OH-terminated α-cristobalite SiO$_2$(101) with 4.9 single Si-OH groups per nm², band of the O-H stretch of hydrogen-bonded OH bonded to Si (the lower in wavenumber of 2 such; one mode per cell) at the reacting site after the step Ge-O-H* + Hf(NMe2)4 → Ge-O-Hf(NMe2)3* + HNMe2 (earlier: GeCl4 binds at O-H and loses Cl as HCl, then H2O replaces the grafted group's Cl with OH, releasing HCl (three times)), supercell cross-section 1.6 nm² by r2SCAN+rVV10 (remark: such values missed their lab check in r2SCAN+rVV10; the product may have lower forms) -> harmonic wavenumber 3164 cm-1, harmonic wavenumber with D in place of H 2311 cm-1